DFT results

Calculations on Ca6FNSn2 (Fm-3m) (temperature: 600, carriers: holes, doping: 19) with DFT (r2SCAN) yield a ratio of the best axis's peak power factor with holes at 600 K by AMSET to the worst axis's at that doping of 1.0, a peak figure of merit with holes at 600 K for an assumed lattice of 0.53, a holes' deformation potential of 3.9 eV, an electronic permittivity, as AMSET was given it of 14.4 and a static permittivity, as AMSET was given it of 28.5.
With DFT (r2SCAN), we obtain for Au3Sb4Y3 (I-43d) (temperature: 600, carriers: holes, doping: 19) a ratio of the best axis's peak power factor with holes at 600 K by AMSET to the worst axis's at that doping of 1.0, a peak figure of merit with holes at 600 K for an assumed lattice of 1.84, a holes' deformation potential of 0.9 eV and an electronic permittivity, as AMSET was given it of 22.4.